Computed values

With rev-vdW-DF2, we obtain for NiCp adsorbed on Al/Ni-terminated NiAl(110) precovered with 2.4 Ni(Cp) per nm² (1.64 nm² cell) (remark: this method missed its lab check on clean surfaces) a formation energy (against Ni(s), CH4(g) and H2(g)) of 5.67 eV.
Calculations on CH3CCH3 adsorbed on Si-terminated C49-TiSi2(021) (axes a < c < b) with r2SCAN+rVV10//rev-vdW-DF2 (remark: the same calculation in rev-vdW-DF2 missed its lab check) yield a formation energy (against CH4(g) and H2(g)) of 2.36 eV.
Calculations on TiH(CH3)Cl2 adsorbed on Al-terminated γ-TiAl(110) with r2SCAN+rVV10//rev-vdW-DF2 (remark: the same calculation in rev-vdW-DF2 missed its lab check; the slab's lower magnetic state isn't used) yield a formation energy (against Ti(s), CH4(g), HCl(g) and H2(g)) of -4.40 eV.
Calculations on an O vacancy near the interface of amorphous SiO2 on amorphous InGaZnO4 (model 2) (6.6 Å into the amorphous InGaZnO4 from interface 1, at a site bonded to 3 Ga + 1 In, Fermi level at the VBM of amorphous InGaZnO4, against O2 molecules) with HISS (remark: one site in one model; not checked against measurements) yield a formation energy (charge +1) of 2.68 eV and a formation energy (charge 0) of 5.15 eV.
With r2SCAN+rVV10//rev-vdW-DF2, we obtain for cyclo[CCH(O)CCHCHCH](ads) on Mo(111) (remark: the same calculation in rev-vdW-DF2 missed its lab check) a formation energy (against H2O(g), CH4(g) and H2(g)) of 5.65 eV.
Calculations on H_O in a-InGaO (In:Ga = 3:1) (mean of 6 sites with 3 In + 1 Ga neighbors, EF = E_CBM, relative to ½O2 and ½H2) with HSE06 hybrid DFT (remark: a learned potential made the glass; not checked against measurements; some of its traps are shallow in r2SCAN, and may ionise in a larger cell) yield a formation energy (charge -1) of 4.85 eV.
With r2SCAN+rVV10//rev-vdW-DF2, we obtain for adsorbed CH3C(CH2)(CH3)N on Si-terminated tetragonal MoSi2(112) (remark: the same calculation in rev-vdW-DF2 missed its lab check; the surface itself rearranges) a formation energy (against CH4(g), NH3(g) and H2(g)) of 2.16 eV.
With RPBE//rev-vdW-DF2, we obtain for adsorbed CH2C on Hf/N-terminated HfN(100) (remark: the same calculation in rev-vdW-DF2 missed its lab check; the program warned about an electronic state) a formation energy (against CH4(g) and H2(g)) of 3.60 eV.
Calculations on CN(ads) on CoSi2(111) with Si termination and a precoverage of 16.1 Si/nm² (A = 1.12 nm²) with r2SCAN+rVV10//rev-vdW-DF2 (remark: the same calculation in rev-vdW-DF2 missed its lab check on clean surfaces) yield a formation energy (against CH4(g), NH3(g) and H2(g)) of 2.83 eV and a change in adsorption energy from the clean surface (positive if weaker) of 0.14 eV.
With HSE06 hybrid DFT, we obtain for an O vacancy in amorphous In-Ga-Zn oxide (In:Ga:Zn = 2:1:2) (mean over sites, Fermi level at the conduction band minimum, against ½O2) (remark: a learned potential made the glass; not checked against measurements) a formation energy (charge +2) of 2.84 eV.
Calculations on adsorbed SiClN(CH3)2 on Si-terminated Mo3Si(110) with rev-vdW-DF2 (remark: this method missed its lab check) yield a formation energy (against CH4(g), NH3(g), SiH4(g), HCl(g) and H2(g)) of -0.86 eV.
With rev-vdW-DF2, we obtain for CH2CHCH on Ir(211) (remark: this method missed its lab check) a formation energy (against CH4(g) and H2(g)) of 1.47 eV.